| Crystal | Symmetry | Functional | Formation energy [eV per atom] | experimental value |
|---|---|---|---|---|
| TlCu2F5 | C2/c, monoclinic | DFT-r2SCAN | -1.86 | - |
| cubic Laves phase LaNi2 | - | DFT-PBE | -0.31 | LaNi2 (phase not stated): formation enthalpy = -59.9 kJ/mol |
| MnNi3Ge | P4/nmm, tetragonal | DFT-PBE | -0.13 | - |
| ZnAl2SiP4 | I-4, tetragonal | DFT-r2SCAN | -0.56 | - |
| LiAlO2 | P63mc | r2SCAN0 | -2.99 | LiAlO2 (phase not stated): formation enthalpy = -1190 kJ/mol (298 K) |
| YAlC | Cmcm, orthorhombic | DFT-r2SCAN | -0.33 | - |
| alpha-palladium chloride | - | r2SCAN+rVV10 | -0.67 | formation enthalpy = -0.5983 eV/atom (orthorhombic, 298 K) |
| silicon dioxide | P3_121, trigonal | DFT-r2SCAN | -3.01 | SiO2 (alpha quartz, P3121): formation enthalpy = -910.94 kJ/mol, or -3.1471 eV/atom |
| RuV2O6 | P2_1, monoclinic | DFT-r2SCAN | -2.16 | - |
| LiYb2Cl6 | P-31m, trigonal | DFT-r2SCAN | -2.48 | - |
| SrCrSiS4 | I-4, tetragonal | r2SCAN+rVV10 | -1.33 | - |
| Pt5Cu4Sb | C2/m | DFT-r2SCAN | -0.13 | - |